First-principles data

Formula; Symmetry; Theory; ρ_calc [g/cm³]; Cohesive energy [eV per atom]
lead metatantalate; R-3m; DFT (r2SCAN); 9.06; 6.74